Computed values

- a shorted capacitor of polar (Pca21) Hf0.5Zr0.5O2 (001) between Ti-ended TiN(111) electrodes, 8 cation planes thick, ordered alloy, rock-salt TiN strained to fit the film, abrupt single-domain model, polarization counted from cubic fluorite, with Ti in place of all the outermost cations at its top interface, polarized toward the top interface: r2SCAN+rVV10 (remark: not checked against measurements; sensitive to spin; the film became distorted at an interface) E_z in the film (+z along the out-of-plane polarization) -1.7 MV/cm
- bare (110) face of tungsten, reaction [C5H7O2]* + HfCl4 → Cl* + [C5H7O2]HfCl3* at a full inhibitor layer of acetylacetone (enol) (bound by Hacac → C5H7O2* + ½ H2; 2.7 per nm²), supercell area of 1.48 nm²: optB88-vdW//r2SCAN+rVV10 (remark: not checked against measurements; a higher saddle may lie on the way; an unconfirmed saddle) ΔE‡ relative to the separated reactants 0.53 eV, activation barrier relative to the adsorbed state 1.01 eV
- TS2 (aqueous Si–O cleavage by NH2O⁻, SiF3-OSiH3 cluster model of SiO2), 3 further explicit waters, etchant at 1 mol/L, associative path; at this point: Si-O forms and H transfer: B3LYP-D4/C-PCM Si–O distance to the leaving group 1.647 Å, imaginary frequency (absolute value) 119 cm⁻¹, length of the forming Si–O bond 2.734 Å, bond angle between the attacking and departing groups 173 deg
- N on O's site in amorphous In-Ga-Zn oxide (In:Ga:Zn = 1:2:1), at an O site originally bonded to Ga at 1.82 Å, Ga at 1.90 Å, In at 2.20 Å, Fermi level at the conduction band minimum, against ½N2 and ½O2: HSE06 (remark: a learned potential made the glass; not checked against measurements, and a related check on crystals missed; one site in one model) energy of formation for charge state +1 5.70 eV, energy of formation for charge state -1 3.67 eV